Relaxed structures from a DFT study of NbAl3 (I4/mmm); D022 structure, in tension along [111]

They can include metastable forms, forms that only their symmetry keeps from distorting, and reference structures, such as a clean host or a free molecule. Many lattices were held, and may come from another functional.

The crystal (NbAl3), relaxed in r2SCAN with its tensile strain held at 1% and its other strains free:
{"group": "C2/m", "cell": {"a": 5.428, "b": 5.413, "c": 5.072, "beta": 121.73}, "sites": [["Al", "2b", 0, 0.5, 0], ["Al", "4h", 0, 0.2497, 0.5], ["Nb", "2a", 0, 0, 0]]}

The crystal (NbAl3), relaxed in r2SCAN with its tensile strain held at 2.5% and its other strains free:
{"group": "C2/m", "cell": {"a": 5.44, "b": 5.404, "c": 5.075, "beta": 120.87}, "sites": [["Al", "2b", 0, 0.5, 0], ["Al", "4h", 0, 0.2492, 0.5], ["Nb", "2a", 0, 0, 0]]}

The crystal (NbAl3), relaxed in r2SCAN with its tensile strain held at 5% and its other strains free:
{"group": "C2/m", "cell": {"a": 5.464, "b": 5.394, "c": 5.08, "beta": 119.47}, "sites": [["Al", "2b", 0, 0.5, 0], ["Al", "4h", 0, 0.2482, 0.5], ["Nb", "2a", 0, 0, 0]]}

The crystal (NbAl3), relaxed in r2SCAN with its tensile strain held at 7.5% and its other strains free:
{"group": "C2/m", "cell": {"a": 5.489, "b": 5.386, "c": 5.084, "beta": 118.07}, "sites": [["Al", "2b", 0, 0.5, 0], ["Al", "4h", 0, 0.2472, 0.5], ["Nb", "2a", 0, 0, 0]]}

The crystal (NbAl3), relaxed in r2SCAN with its tensile strain held at 10% and its other strains free:
{"group": "C2/m", "cell": {"a": 5.517, "b": 5.382, "c": 5.086, "beta": 116.67}, "sites": [["Al", "2b", 0, 0.5, 0], ["Al", "4h", 0, 0.2462, 0.5], ["Nb", "2a", 0, 0, 0]]}

The crystal (NbAl3), relaxed in r2SCAN with its tensile strain held at 12.5% and its other strains free:
{"group": "C2/m", "cell": {"a": 5.543, "b": 5.372, "c": 5.089, "beta": 115.27}, "sites": [["Al", "2b", 0, 0.5, 0], ["Al", "4h", 0, 0.2454, 0.5], ["Nb", "2a", 0, 0, 0]]}

The crystal (NbAl3), relaxed in r2SCAN with its tensile strain held at 15% and its other strains free:
{"group": "C2/m", "cell": {"a": 5.568, "b": 5.362, "c": 5.091, "beta": 113.84}, "sites": [["Al", "2b", 0, 0.5, 0], ["Al", "4h", 0, 0.2447, 0.5], ["Nb", "2a", 0, 0, 0]]}

The crystal (NbAl3), relaxed in r2SCAN with its tensile strain held at 17.5% and its other strains free:
{"group": "C2/m", "cell": {"a": 5.599, "b": 5.35, "c": 5.087, "beta": 112.43}, "sites": [["Al", "2b", 0, 0.5, 0], ["Al", "4h", 0, 0.244, 0.5], ["Nb", "2a", 0, 0, 0]]}

The crystal (NbAl3), relaxed in r2SCAN with its tensile strain held at 22.5% and its other strains free:
{"group": "C2/m", "cell": {"a": 5.66, "b": 5.329, "c": 5.08, "beta": 109.57}, "sites": [["Al", "2b", 0, 0.5, 0], ["Al", "4h", 0, 0.2433, 0.5], ["Nb", "2a", 0, 0, 0]]}

The crystal (NbAl3), relaxed in r2SCAN with its tensile strain held at 25% and its other strains free:
{"group": "C2/m", "cell": {"a": 5.691, "b": 5.324, "c": 5.085, "beta": 108.19}, "sites": [["Al", "2b", 0, 0.5, 0], ["Al", "4h", 0, 0.2433, 0.5], ["Nb", "2a", 0, 0, 0]]}

The crystal (NbAl3), relaxed in r2SCAN with its tensile strain held at 27.5% and its other strains free:
{"group": "C2/m", "cell": {"a": 5.722, "b": 5.322, "c": 5.076, "beta": 106.72}, "sites": [["Al", "2b", 0, 0.5, 0], ["Al", "4h", 0, 0.2431, 0.5], ["Nb", "2a", 0, 0, 0]]}

The crystal (NbAl3), relaxed in r2SCAN with its tensile strain held at 30% and its other strains free:
{"group": "C2/m", "cell": {"a": 5.743, "b": 5.32, "c": 5.075, "beta": 105.21}, "sites": [["Al", "2b", 0, 0.5, 0], ["Al", "4h", 0, 0.2433, 0.5], ["Nb", "2a", 0, 0, 0]]}

The crystal (NbAl3), relaxed in r2SCAN with its tensile strain held at 20% and its other strains free:
{"group": "C2/m", "cell": {"a": 5.628, "b": 5.34, "c": 5.086, "beta": 111.0}, "sites": [["Al", "2b", 0, 0.5, 0], ["Al", "4h", 0, 0.2436, 0.5], ["Nb", "2a", 0, 0, 0]]}

The crystal (NbAl3), relaxed in PBEsol with its tensile strain held at 1% and its other strains free:
{"group": "C2/m", "cell": {"a": 5.418, "b": 5.403, "c": 5.069, "beta": 121.68}, "sites": [["Al", "2b", 0, 0.5, 0], ["Al", "4h", 0, 0.2497, 0.5], ["Nb", "2a", 0, 0, 0]]}

The crystal (NbAl3), relaxed in PBEsol with its tensile strain held at 2.5% and its other strains free:
{"group": "C2/m", "cell": {"a": 5.43, "b": 5.395, "c": 5.071, "beta": 120.82}, "sites": [["Al", "2b", 0, 0.5, 0], ["Al", "4h", 0, 0.2492, 0.5], ["Nb", "2a", 0, 0, 0]]}

The crystal (NbAl3), relaxed in PBEsol with its tensile strain held at 5% and its other strains free:
{"group": "C2/m", "cell": {"a": 5.453, "b": 5.385, "c": 5.074, "beta": 119.4}, "sites": [["Al", "2b", 0, 0.5, 0], ["Al", "4h", 0, 0.2481, 0.5], ["Nb", "2a", 0, 0, 0]]}

The crystal (NbAl3), relaxed in PBEsol with its tensile strain held at 7.5% and its other strains free:
{"group": "C2/m", "cell": {"a": 5.478, "b": 5.377, "c": 5.077, "beta": 117.99}, "sites": [["Al", "2b", 0, 0.5, 0], ["Al", "4h", 0, 0.2471, 0.5], ["Nb", "2a", 0, 0, 0]]}

The crystal (NbAl3), relaxed in PBEsol with its tensile strain held at 10% and its other strains free:
{"group": "C2/m", "cell": {"a": 5.505, "b": 5.372, "c": 5.078, "beta": 116.58}, "sites": [["Al", "2b", 0, 0.5, 0], ["Al", "4h", 0, 0.2461, 0.5], ["Nb", "2a", 0, 0, 0]]}

The crystal (NbAl3), relaxed in PBEsol with its tensile strain held at 12.5% and its other strains free:
{"group": "C2/m", "cell": {"a": 5.529, "b": 5.363, "c": 5.08, "beta": 115.15}, "sites": [["Al", "2b", 0, 0.5, 0], ["Al", "4h", 0, 0.2452, 0.5], ["Nb", "2a", 0, 0, 0]]}

The crystal (NbAl3), relaxed in PBEsol with its tensile strain held at 15% and its other strains free:
{"group": "C2/m", "cell": {"a": 5.554, "b": 5.353, "c": 5.079, "beta": 113.71}, "sites": [["Al", "2b", 0, 0.5, 0], ["Al", "4h", 0, 0.2445, 0.5], ["Nb", "2a", 0, 0, 0]]}

The crystal (NbAl3), relaxed in PBEsol with its tensile strain held at 17.5% and its other strains free:
{"group": "C2/m", "cell": {"a": 5.583, "b": 5.341, "c": 5.077, "beta": 112.28}, "sites": [["Al", "2b", 0, 0.5, 0], ["Al", "4h", 0, 0.2439, 0.5], ["Nb", "2a", 0, 0, 0]]}

The crystal (NbAl3), relaxed in PBEsol with its tensile strain held at 22.5% and its other strains free:
{"group": "C2/m", "cell": {"a": 5.641, "b": 5.321, "c": 5.07, "beta": 109.39}, "sites": [["Al", "2b", 0, 0.5, 0], ["Al", "4h", 0, 0.2433, 0.5], ["Nb", "2a", 0, 0, 0]]}

The crystal (NbAl3), relaxed in PBEsol with its tensile strain held at 25% and its other strains free:
{"group": "C2/m", "cell": {"a": 5.668, "b": 5.318, "c": 5.068, "beta": 107.92}, "sites": [["Al", "2b", 0, 0.5, 0], ["Al", "4h", 0, 0.2431, 0.5], ["Nb", "2a", 0, 0, 0]]}

The crystal (NbAl3), relaxed in PBEsol with its tensile strain held at 27.5% and its other strains free:
{"group": "C2/m", "cell": {"a": 5.693, "b": 5.314, "c": 5.063, "beta": 106.42}, "sites": [["Al", "2b", 0, 0.5, 0], ["Al", "4h", 0, 0.243, 0.5], ["Nb", "2a", 0, 0, 0]]}

The crystal (NbAl3), relaxed in PBEsol with its tensile strain held at 30% and its other strains free:
{"group": "C2/m", "cell": {"a": 5.713, "b": 5.311, "c": 5.06, "beta": 104.87}, "sites": [["Al", "2b", 0, 0.5, 0], ["Al", "4h", 0, 0.2431, 0.5], ["Nb", "2a", 0, 0, 0]]}

The crystal (NbAl3), relaxed in PBEsol with its tensile strain held at 20% and its other strains free:
{"group": "C2/m", "cell": {"a": 5.612, "b": 5.333, "c": 5.075, "beta": 110.84}, "sites": [["Al", "2b", 0, 0.5, 0], ["Al", "4h", 0, 0.2435, 0.5], ["Nb", "2a", 0, 0, 0]]}

The crystal (NbAl3), relaxed in RPBE with its tensile strain held at 1% and its other strains free:
{"group": "C2/m", "cell": {"a": 5.488, "b": 5.473, "c": 5.133, "beta": 121.69}, "sites": [["Al", "2b", 0, 0.5, 0], ["Al", "4h", 0, 0.2497, 0.5], ["Nb", "2a", 0, 0, 0]]}

The crystal (NbAl3), relaxed in RPBE with its tensile strain held at 2.5% and its other strains free:
{"group": "C2/m", "cell": {"a": 5.501, "b": 5.466, "c": 5.135, "beta": 120.83}, "sites": [["Al", "2b", 0, 0.5, 0], ["Al", "4h", 0, 0.2491, 0.5], ["Nb", "2a", 0, 0, 0]]}

The crystal (NbAl3), relaxed in RPBE with its tensile strain held at 5% and its other strains free:
{"group": "C2/m", "cell": {"a": 5.525, "b": 5.456, "c": 5.137, "beta": 119.41}, "sites": [["Al", "2b", 0, 0.5, 0], ["Al", "4h", 0, 0.248, 0.5], ["Nb", "2a", 0, 0, 0]]}

The crystal (NbAl3), relaxed in RPBE with its tensile strain held at 7.5% and its other strains free:
{"group": "C2/m", "cell": {"a": 5.55, "b": 5.447, "c": 5.139, "beta": 117.99}, "sites": [["Al", "2b", 0, 0.5, 0], ["Al", "4h", 0, 0.2469, 0.5], ["Nb", "2a", 0, 0, 0]]}

The crystal (NbAl3), relaxed in RPBE with its tensile strain held at 10% and its other strains free:
{"group": "C2/m", "cell": {"a": 5.58, "b": 5.442, "c": 5.142, "beta": 116.61}, "sites": [["Al", "2b", 0, 0.5, 0], ["Al", "4h", 0, 0.2459, 0.5], ["Nb", "2a", 0, 0, 0]]}

The crystal (NbAl3), relaxed in RPBE with its tensile strain held at 12.5% and its other strains free:
{"group": "C2/m", "cell": {"a": 5.605, "b": 5.433, "c": 5.143, "beta": 115.19}, "sites": [["Al", "2b", 0, 0.5, 0], ["Al", "4h", 0, 0.245, 0.5], ["Nb", "2a", 0, 0, 0]]}

The crystal (NbAl3), relaxed in RPBE with its tensile strain held at 15% and its other strains free:
{"group": "C2/m", "cell": {"a": 5.632, "b": 5.421, "c": 5.142, "beta": 113.75}, "sites": [["Al", "2b", 0, 0.5, 0], ["Al", "4h", 0, 0.2443, 0.5], ["Nb", "2a", 0, 0, 0]]}

The crystal (NbAl3), relaxed in RPBE with its tensile strain held at 17.5% and its other strains free:
{"group": "C2/m", "cell": {"a": 5.663, "b": 5.408, "c": 5.139, "beta": 112.33}, "sites": [["Al", "2b", 0, 0.5, 0], ["Al", "4h", 0, 0.2437, 0.5], ["Nb", "2a", 0, 0, 0]]}

The crystal (NbAl3), relaxed in RPBE with its tensile strain held at 20% and its other strains free:
{"group": "C2/m", "cell": {"a": 5.694, "b": 5.4, "c": 5.135, "beta": 110.91}, "sites": [["Al", "2b", 0, 0.5, 0], ["Al", "4h", 0, 0.2434, 0.5], ["Nb", "2a", 0, 0, 0]]}

The crystal (NbAl3), relaxed in RPBE with its tensile strain held at 25% and its other strains free:
{"group": "C2/m", "cell": {"a": 5.756, "b": 5.387, "c": 5.131, "beta": 108.05}, "sites": [["Al", "2b", 0, 0.5, 0], ["Al", "4h", 0, 0.2433, 0.5], ["Nb", "2a", 0, 0, 0]]}

The crystal (NbAl3), relaxed in RPBE with its tensile strain held at 27.5% and its other strains free:
{"group": "C2/m", "cell": {"a": 5.783, "b": 5.38, "c": 5.129, "beta": 106.58}, "sites": [["Al", "2b", 0, 0.5, 0], ["Al", "4h", 0, 0.2427, 0.5], ["Nb", "2a", 0, 0, 0]]}

The crystal (NbAl3), relaxed in RPBE with its tensile strain held at 30% and its other strains free:
{"group": "C2/m", "cell": {"a": 5.805, "b": 5.377, "c": 5.125, "beta": 105.05}, "sites": [["Al", "2b", 0, 0.5, 0], ["Al", "4h", 0, 0.243, 0.5], ["Nb", "2a", 0, 0, 0]]}

The crystal (NbAl3), relaxed in RPBE with its tensile strain held at 22.5% and its other strains free:
{"group": "C2/m", "cell": {"a": 5.725, "b": 5.391, "c": 5.134, "beta": 109.48}, "sites": [["Al", "2b", 0, 0.5, 0], ["Al", "4h", 0, 0.2432, 0.5], ["Nb", "2a", 0, 0, 0]]}
